Computed values

Task: estimate the PBEsol result for V4NiB4 (Immm, no. 71).
Answer: shear modulus 198 GPa and Young's modulus 480 GPa

Q: What does r2SCAN+rVV10 give for HgGa2Si4Se2 (P63/mmc, no. 194)?
A: The volume is 24 Å³ per atom.